Calculated properties

At the r²SCAN level, Zr3TiC2N2 [R-3m, rhombohedral] shows a bulk modulus of 249 GPa.

At the r²SCAN level, Zr24N31 [Pm] shows a shear modulus of 102 GPa and a Young's modulus of 261 GPa.

At the r²SCAN level, Sc10C5Sb4HF [P3m1, trigonal] shows a volume of 16.8 Å³ per atom.

According to r2SCAN+rVV10, AgHIF [Cmc21] has a shear modulus of 6 GPa and a Young's modulus of 15 GPa.

According to r²SCAN, Na4Mg4GaAl3H24 [P-31c] has a formation energy of -0.19 eV per atom.

According to r²SCAN, KSi3As3 [Pbam, orthorhombic] has a volume of 25.6 Å³ per atom.

According to HSE, BaSnTeO6 [P312] has a computed band gap of 4.58 eV.

At the HSE level, AlVO3 [R3c, rhombohedral] shows a computed band gap of 2.94 eV.